{"compound": "Cs₂MgH₄", "space_group": "I4/mmm, No. 139", "method": "HSE06", "theoretical smallest valence-to-conduction band separation at the same k-point [eV]": 4.24, "theoretical band gap with SOC [eV]": 3.99}
{"compound": "β-beryllium oxide", "experimental value": "BeO (P63mc): band gap 10.5 eV", "method": "GW (G₀W₀@r2SCAN)", "theoretical smallest valence-to-conduction band separation at the same k-point [eV]": 10.78, "quasiparticle weight at the valence band maximum": 0.83, "Z_CBM": 0.87}
{"compound": "NaLi₂CuS₂", "space_group": "Ibam, No. 72", "method": "r2SCAN", "theoretical smallest valence-to-conduction band separation at the same k-point [eV]": 2.62}
{"compound": "Na2CoCl6", "space_group": "P21/c", "method": "r2SCAN+U", "theoretical smallest valence-to-conduction band separation at the same k-point [eV]": 0.87}
{"compound": "beta-Ca₃Al₂N₄", "method": "GW (G₀W₀@r2SCAN)", "theoretical smallest valence-to-conduction band separation at the same k-point [eV]": 4.42, "quasiparticle weight at the valence band maximum": 0.77, "Z_CBM": 0.81}
{"compound": "Cs₂AuH₅", "space_group": "I4mm, No. 107", "method": "HSE06", "theoretical smallest valence-to-conduction band separation at the same k-point [eV]": 2.29, "theoretical band gap with SOC [eV]": 2.31, "theoretical direct gap E_g,dir with spin-orbit coupling included [eV]": 2.31}
{"compound": "phosgenite-type lead bromocarbonate", "method": "HSE06", "theoretical smallest valence-to-conduction band separation at the same k-point [eV]": 3.73, "theoretical band gap with SOC [eV]": 3.21, "theoretical direct gap E_g,dir with spin-orbit coupling included [eV]": 3.21}
{"compound": "TlPbPrBr6", "space_group": "P-31c", "method": "HSE06", "remark": "4f levels left out", "theoretical smallest valence-to-conduction band separation at the same k-point [eV]": 4.36}
{"compound": "P₂Te₃O₁₁", "space_group": "P2₁/c, No. 14", "method": "r2SCAN", "theoretical smallest valence-to-conduction band separation at the same k-point [eV]": 4.00, "theoretical band gap with SOC [eV]": 3.91}
{"compound": "Mg₃Ni₃MnO₈", "space_group": "R-3m, No. 166", "method": "HSE06", "theoretical smallest valence-to-conduction band separation at the same k-point [eV]": 3.68}
{"compound": "CuAu₂F₁₂", "space_group": "C2/c, No. 15", "method": "HSE06", "theoretical smallest valence-to-conduction band separation at the same k-point [eV]": 3.18, "theoretical band gap with SOC [eV]": 3.20}
{"compound": "C14H26N2O12Zn", "space_group": "P-1", "method": "r2SCAN+rVV10", "theoretical smallest valence-to-conduction band separation at the same k-point [eV]": 2.89}
{"compound": "Ce₃Si₂S₈Cl", "space_group": "C2/c, No. 15", "experimental value": "band gap 2.77 eV (monoclinic)", "method": "HSE06", "theoretical smallest valence-to-conduction band separation at the same k-point [eV]": 3.76}
{"compound": "Ba₃CrO₅", "space_group": "I4/mcm, No. 140", "method": "HSE06", "theoretical smallest valence-to-conduction band separation at the same k-point [eV]": 3.25}
{"compound": "InF", "space_group": "Pbcm", "method": "HSE06", "theoretical smallest valence-to-conduction band separation at the same k-point [eV]": 1.31, "theoretical band gap with SOC [eV]": 0.89}
{"compound": "Cs₃TlV₂Cl₉", "space_group": "C2/m, No. 12", "method": "HSE06", "theoretical smallest valence-to-conduction band separation at the same k-point [eV]": 0.75, "theoretical band gap with SOC [eV]": 0.75}